Calculated properties

[r2SCAN] hexagonal BaTiO3(10-12) surface (No. 194), terminated by 2 O over BaO (out of Ba4O4), Ti and O, from the bulk band edges: ionization potential = 5.91 eV
[HSE06] Y2MoO6 (P42/mnm), (001) surface, ending in Y over 2 O, from the bulk band edges: ionization potential = 4.79 eV
[r2SCAN] SrAg2TiS4 (I222), (010) surface, ending in 2 S over SrAg2Ti, from the bulk band edges: ionization potential = 5.11 eV
[r2SCAN] Ruddlesden–Popper NaLaTiO4(100) surface, terminated by NaLaTiO4 over NaLaTiO4, from the bulk band edges: ionization potential = 5.08 eV
[HSE06] CuBS2 (I-42d), (103) surface, ending in Cu over S, from the bulk band edges: ionization potential = 5.94 eV
[r2SCAN] BaSrSi (Pnma), (001) surface, ending in Ba over Si, from the bulk band edges: ionization potential = 1.94 eV
[r²SCAN+rVV10] orthorhombic OsBr4(010) surface (No. 61), terminated by a half layer of Br over a half layer of Br and Os, from the bulk band edges: ionization potential = 6.04 eV
[r2SCAN] AlVO4 (I-4), (112) surface, ending in half a plane of O over AlV, from the bulk band edges: ionization potential = 8.92 eV